DFT results

formula & system & theory & remark & harmonic wavenumber (intensity-weighted mean) [cm-1] \\
\hline
α-cristobalite SiO$_2$(101) with a single-silanol density of 4.9 nm⁻² & band of the umbrella of CH3 bonded to N (6 modes per cell) at the reacting site after the step Ge-O-H* + Hf(NMe2)4 → Ge-O-Hf(NMe2)3* + HNMe2 (earlier: GeCl4 binds at O-H and loses Cl as HCl, then H2O replaces the grafted group's Cl with OH, releasing HCl (three times)), supercell cross-section 1.6 nm² & rev-vdW-DF2 & such values missed their lab check in r2SCAN+rVV10; the product may have lower forms & 1408 \\